First-principles data

HSE gives Co_Te point defect in suspended monolayer 2H-MoTe2 (remark: such sites, shapes and spins missed their lab check) a d(Co–Mo) to the nearest neighbour at q = -1 of 2.56 angstrom and a Bader charge of the Co atom in charge state -1 of 0.10 e.
HSE gives Co_S point defect in suspended monolayer 2H-MoS2 (remark: such sites, shapes and spins missed their lab check) a d(Co–Mo) to the nearest neighbour at q = -1 of 2.62 angstrom and a Bader charge of the Co atom in charge state -1 of 0.34 e.